compound & space group & method & result \\
\hline
PrOs2 & P63/mmc & r²SCAN+rVV10 & mass per unit volume 15.35 g/cc; energy relative to the most stable decomposition products -8 meV per atom; density of states at the Fermi level 0.97 per eV per atom \\
TaFeIr₂Al₂ & #164 & r2SCAN & mass per unit volume 13.22 g/cc; energy relative to the most stable decomposition products 74 meV per atom; cohesive energy (E_coh) 6.35 eV/atom; density of states at the Fermi level 0.39 per eV per atom \\
Ru₂In₃ & #139 & r²SCAN+rVV10 & mass per unit volume 10.42 g/cc; energy relative to the most stable decomposition products 178 meV per atom; cohesive energy (E_coh) 4.27 eV/atom; density of states at the Fermi level 0.34 per eV per atom \\
Cu3VSe4 & P-43m & r2SCAN & mass per unit volume 5.32 g/cc; energy relative to the most stable decomposition products -124 meV per atom; cohesive energy (E_coh) 3.88 eV/atom \\